Crystal  Symmetry  System  Theory  Remark  Result
ZnV2O6  Pbcn  at 600 K  r2SCAN  -  cubic forces at classical thermal displacements percent of harmonic 21; four phonon percent of heat carrying phonons scattering 14; tunnelling percent of conductivity 47
Bi2CaO6  P42/mnm  -  r2SCAN  without LO-TO splitting  highest zone-center phonon frequency 653 cm-1